Computed values

DFT (r2SCAN) gives a Ca-for-Sr substitution (Ca_Sr) in Sn4Cu3AuSr2 (space group C222, no. 21) (sublattice concentration 1/6) a ΔE_sub of 0.29 eV. BEEF-vdW predicts that a Sn-for-Ge substitution (Sn_Ge) in GaY8Ge3Te4 (space group R-3m, no. 166) (sublattice concentration 1/6) (remark: doubtful: it includes the strain energy of another functional's geometry) has a ΔE_sub of 0.67 eV. hybrid DFT (HSE06) predicts that a N-for-C substitution (N_C) (site 4 of 5) in W2Nb4C5 (space group C2, no. 5) (sublattice concentration 1/15) (remark: doubtful: it includes the strain energy of another functional's geometry) has a ΔE_sub of -0.07 eV. DFT-PBEsol predicts that a Sn-for-In substitution (Sn_In) (site 2 of 4) in ordered In0.8Al0.2P0.2Sb0.8 (space group Cm, no. 8) (sublattice concentration 1/12) has a ΔE_sub of 0.68 eV.